MgCl₂ (101̄4), reaction Mg* + 2 Cl* + 2 CNCH3(g) → Mg vacancy + MgCl2(CNCH3)2(g) at a top Mg atom (originally bonded to 5 Cl), periodic surface cell, 1.56 nm² in area
functional: HSE06-D3(BJ)//r²SCAN+rVV10
remark: not checked against measurements
net reaction energy per atom removed: 1.57 eV

clean NiO(100), reaction Ni* + 2 HCl(g) + NH3(g) → Ni vacancy holding 2 H + NiCl2(NH3)(g) at a top Ni atom (originally bonded to 5 O), periodic surface cell, 1.38 nm² in area
functional: rev-vdW-DF2//r²SCAN+rVV10
remark: not checked against measurements
net reaction energy per atom removed: -0.87 eV

chlorinated (1̄11)-oriented slab of monoclinic HfO₂ with 9.2 × 10¹⁴ chlorine atoms per cm², reaction Hf* + 4 Cl* + 3 H2O(g) → Hf vacancy + HfCl(OH)3(g) + 3 HCl(g) at a top Hf atom (originally bonded to 4 O and 3 Cl), periodic surface cell, 1.31 nm² in area
functional: RPBE//r²SCAN+rVV10
remark: r2SCAN+rVV10 missed its lab check on which materials etch; includes the strain of a crowded layer; may include a rearrangement of the surface
net reaction energy per atom removed: -1.48 eV

fluorinated monoclinic ZrO2(-111), with 18.0 F per nm², reaction Zr* + 4 F* + 2 NH3(g) → Zr vacancy + ZrF2(NH2)2(g) + 2 HF(g) at a top Zr atom (originally bonded to 6 F; already out on the surface, 6.4 Å from its lattice site), in a rebuilt form of the surface, 1.33 nm² cell
functional: HSE06-D3(BJ)//r²SCAN+rVV10
remark: r2SCAN+rVV10 missed its lab check on which materials etch; the surface has many rebuilt forms, and lower ones may exist; the surface is metastable, as it has a lower form
net reaction energy per atom removed: 4.85 eV

(1̄11) surface of β-ZrF₄, reaction Zr* + 4 F* + 4 Ga(NMe2)3(g) → Zr vacancy + Zr(NMe2)4(g) + 4 GaF(NMe2)2(g) at a top Zr atom (originally bonded to 6 F), periodic surface cell, 1.80 nm² in area
functional: RPBE//r²SCAN+rVV10
remark: r2SCAN+rVV10 missed its lab check on which materials etch
net reaction energy per atom removed: 2.21 eV

amorphous GaF₃ model, reaction Ga* + 3 F* + H(Me2amd)(g) → Ga vacancy + GaF2(Me2amd)(g) + HF(g) (Me2amd = N,N'-dimethylacetamidinate) at a top Ga atom (originally bonded to 5 F), periodic surface cell, 1.39 nm² in area
functional: r²SCAN+rVV10
remark: this method missed its lab check on which materials etch; one site of one small amorphous model
net reaction energy per atom removed: 2.37 eV

amorphous ZrF₄ model, reaction Zr* + 4 F* + HNMe2(g) → Zr vacancy + ZrF3(NMe2)(g) + HF(g) at a top Zr atom (originally bonded to 6 F), periodic surface cell, 1.39 nm² in area
functional: r²SCAN+rVV10
remark: this method missed its lab check on which materials etch; one site of one small amorphous model
net reaction energy per atom removed: 4.10 eV

α-AlF₃, (112̄0) surface, reaction Al* + 3 F* + 3 H(Me2amd)(g) → Al vacancy + Al(Me2amd)3(g) + 3 HF(g) (Me2amd = N,N'-dimethylacetamidinate) at a top Al atom (originally bonded to 5 F), periodic surface cell, 1.39 nm² in area
functional: ωB97M-V//r²SCAN+rVV10
remark: r2SCAN+rVV10 missed its lab check on which materials etch
net reaction energy per atom removed: 5.00 eV

MgF2(110), reaction Mg* + 2 F* + 2 Hdmae(g) → Mg vacancy + Mg(dmae)2(g) + 2 HF(g) (dmae = 2-dimethylaminoethoxide) at a top Mg atom (originally bonded to 5 F), 1.58 nm² cell
functional: RPBE//r²SCAN+rVV10
remark: r2SCAN+rVV10 missed its lab check on which materials etch
net reaction energy per atom removed: 4.74 eV

anatase TiO₂(101) after fluorination to 10.3 F nm⁻², reaction Ti* + 4 F* + 2 SiI4(g) → Ti vacancy + TiF2I2(g) + 2 SiFI3(g) at a top Ti atom (originally bonded to 4 O and 2 F), periodic surface cell, 1.16 nm² in area
functional: rev-vdW-DF2//r²SCAN+rVV10
remark: r2SCAN+rVV10 missed its lab check on which materials etch
net reaction energy per atom removed: 2.53 eV

clean MgO(100), reaction Mg* + 2 HCl(g) + N2H4(g) → Mg vacancy holding 2 H + MgCl2(N2H4)(g) at a top Mg atom (originally bonded to 5 O), periodic surface cell, 1.41 nm² in area
functional: r²SCAN+rVV10
remark: not checked against measurements
net reaction energy per atom removed: -0.34 eV

solid ZnF₂ (P42/mnm), etch reaction ZnF2(s) + CH3COOH(g) → ZnF(CH3COO)(g) + HF(g)
functional: rev-vdW-DF2//r²SCAN+rVV10
remark: only r2SCAN+rVV10 has a lab check's verdict
net reaction energy per atom removed: 2.04 eV

fivefold site of ScF₃(100), reaction Sc* + 3 F* + 2 CF3COOH(g) → Sc vacancy + ScF(CF3COO)2(g) + 2 HF(g) at a top Sc atom (originally bonded to 5 F), periodic surface cell, 1.62 nm² in area
functional: r²SCAN+rVV10
remark: this method missed its lab check on which materials etch; includes a rearrangement of the surface; the vacancy's form may be peculiar to r2SCAN+rVV10
net reaction energy per atom removed: 4.94 eV

MnCl₂ (101̄4), reaction Mn* + 2 Cl* + PF3(g) → Mn vacancy + MnCl2(PF3)(g) at a top Mn atom (originally bonded to 5 Cl), periodic surface cell, 1.58 nm² in area
functional: RPBE//r²SCAN+rVV10
remark: not checked against measurements
net reaction energy per atom removed: 1.02 eV

bulk FeCl2 (C2/m), etch reaction FeCl2(s) + 2 Hhfac(g) → Fe(hfac)2(g) + 2 HCl(g)
functional: rev-vdW-DF2//r²SCAN+rVV10
remark: only r2SCAN+rVV10 has a lab check's verdict
net reaction energy per atom removed: 1.08 eV

LaF₃ (0001), reaction La* + 3 F* + NH3(g) → La vacancy + LaF2(NH2)(g) + HF(g) at a top La atom (originally bonded to 9 F), periodic surface cell, 1.33 nm² in area
functional: HSE06-D3(BJ)//r²SCAN+rVV10
remark: r2SCAN+rVV10 missed its lab check on which materials etch
net reaction energy per atom removed: 7.36 eV

(111) surface of β-PbF₂, reaction Pb* + 2 F* + HBr(g) → Pb vacancy + PbFBr(g) + HF(g) at a top Pb atom (originally bonded to 7 F), periodic surface cell, 1.35 nm² in area
functional: ωB97M-V//r²SCAN+rVV10
remark: r2SCAN+rVV10 missed its lab check on which materials etch; may include a rearrangement of the surface; the vacancy's form may be peculiar to r2SCAN+rVV10
net reaction energy per atom removed: 2.32 eV

fluorinated α-phase Al₂O₃(0001) with 15.3 F per square nanometre, reaction Al* + 3 F* + 2 CF3COOH(g) → Al vacancy + AlF(CF3COO)2(g) + 2 HF(g) at a top Al atom (originally bonded to 3 O and 3 F), periodic surface cell, 1.37 nm² in area
functional: r²SCAN+rVV10
remark: this method missed its lab check on which materials etch
net reaction energy per atom removed: 4.77 eV

CaF2(111), reaction Ca* + 2 F* + 2 Zn(C2H5)2(g) → Ca vacancy + Ca(C2H5)2(g) + 2 ZnF(C2H5)(g) at a top Ca atom (originally bonded to 7 F), 1.52 nm² cell
functional: ωB97M-V//r²SCAN+rVV10
remark: r2SCAN+rVV10 missed its lab check on which materials etch
net reaction energy per atom removed: 9.87 eV

fluorinated rutile SnO2(110), with 9.3 F per nm², reaction Sn* + 4 F* + 2 C2H6(g) → Sn vacancy + SnF2(C2H5)2(g) + 2 HF(g) at a top Sn atom (originally bonded to 5 O and 1 F), 1.29 nm² cell
functional: ωB97M-V//r²SCAN+rVV10
remark: r2SCAN+rVV10 missed its lab check on which materials etch; sensitive to the slab's thickness
net reaction energy per atom removed: 6.91 eV

InF₃ (011̄2), reaction In* + 3 F* + N2H4(g) → In vacancy + InF3(N2H4)(g) at a top In atom (originally bonded to 6 F), periodic surface cell, 1.17 nm² in area
functional: r²SCAN+rVV10
remark: not checked against measurements
net reaction energy per atom removed: 3.45 eV

solid LiF (Fm-3m), etch reaction LiF(s) + CH3SH(g) → Li(SCH3)(g) + HF(g)
functional: ωB97M-V//r²SCAN+rVV10
remark: only r2SCAN+rVV10 has a lab check's verdict
net reaction energy per atom removed: 3.73 eV

amorphous HfOF2, reaction Hf* + 4 F* + 2 Ga(NMe2)3(g) → Hf vacancy + HfF2(NMe2)2(g) + 2 GaF(NMe2)2(g) at a top Hf atom (originally bonded to 6 F), 1.39 nm² cell
functional: HSE06-D3(BJ)//r²SCAN+rVV10
remark: r2SCAN+rVV10 missed its lab check on which materials etch; one site of one small amorphous model
net reaction energy per atom removed: 3.32 eV